First-principles data

pristine monoclinic HfO$_{2}$($\bar{1}$11), surface Hf atom (bonded to 6 O, and to S of the adsorbate; 1.1 Å below the adsorbate-free surface's top heavy atom) beside intact adsorbed MeSH, coverage 0.76 per nm² by PBEsol ΔSCF on r²SCAN+rVV10 geometries (remark: its lab check passed, but had no case like this; at best metastable, as a reacted form is lower; less sure for a transition metal in a compound) => Hf 4f7/2 core-level shift with respect to the substrate line 0.14 eV